{"compound": "C6H8Cl2O4Pb2(010)", "space_group": "#14", "system": "top layer Cl, then Pb, from the bulk band edges", "method": "HSE06 hybrid DFT", "E_vac − E_CBM [eV]": 2.9}